Compound & Symmetry & Case & Method & Calculated band gap [eV] \\
\hline
Pt7Cu & Fm-3m & at 5 GPa & HSE12 & 0.00 \\